DFT results

[transition-state theory on r2SCAN+rVV10 (no better than guessing on published processes)] clean Cu(111) surface versus an a-SiO2 surface with 4.1 OH groups per nm², initial uptake of (cyclopentadienyl)tris(dimethylamido)hafnium after the inhibitor hexanethiol (100 Pa; a layer with a one-molecule gap in each cell wherever it stays), precursor partial pressure 10 Pa (remark: this method missed its lab check on sticking probabilities; first steps on ideal surfaces, not a film's selectivity; one patch of a glass that a learned potential made; the slab has a lower form; this approach missed its lab check on selectivity; uptake on Cu(111) is rough): decadic logarithm of the uptake rate ratio r(Cu(111))/r(SiO2) at 150 °C = -50.9, decadic logarithm of the uptake rate ratio r(Cu(111))/r(SiO2) at 250 °C = -42.4